Calculated properties

formula; case; functional; remark; isotropic ⁷³Ge hyperfine constant [MHz]; anisotropic ⁷³Ge hyperfine coupling constant b (A∥ = a + 2b) [MHz]
germanium-I; Mn_Ge center, at the measured lattice, charge -1, spin 2, about Cs symmetry, nucleus: Ge with 3 Ge at 2.43 to 2.44 Å and 1 Mn at 2.46 Å, 2.46 Å from the atom with the most spin; HSE06 hybrid DFT; the isotropic part lacks core polarization; 3.23; 0.36